Simulation summary

We ran PBEsol+SOC on CoCu2Sc3 (space group P4/mmm) and found that its net magnetization is 0.0 Bohr magnetons per atom.

When Co2Sb2Zr (space group P-3m1) is calculated with r²SCAN, the DOS within ~0.2 eV of E_F is 0.696 states/eV per atom.

When C8H24Cl2AuN4O8 (space group P-1) is calculated with r2SCAN+rVV10, the mean atomic volume is 9 Å3/atom.

We ran HSE06+D3(BJ) on C6H8N2O2 (space group P21/c) (at 4 GPa) and found that its electron effective mass is 2.09 m0.

We ran PET-OMat-S (machine-learned potential) on FeLuSi (space group Pnma) and found that its mean atomic volume is 16 Å3/atom.

When YAB (Al3B4O12Y) (space group R32) (at 4 GPa) is calculated with HSE06, the cell parameter a is 9.234 Å, the length of lattice vector c is 7.150 Å, the density is 3.822 g/cm³, the mean NN distance is 1.486 Å, the shortest B–neighbor distance in the first coordination shell is 1.361 Å and the longest B–neighbour distance in the first coordination sphere is 1.375 Å. As measured, Al3B4O12Y (huntite type, R32) at ambient pressure has a density of 3.72 g/cm³ (single crystal). As measured, Al3B4O12Y (huntite, R32) at ambient pressure has a = 9.288, c = 7.226 Å.

We ran AM05 on FeHf2In (space group P4/mmm) and found that its net magnetization is 0.2 Bohr magnetons per atom.

When B2Ga2P3Sb (space group R3m) is calculated with LAK, the calculated VBM–CBM gap is 1.1 eV.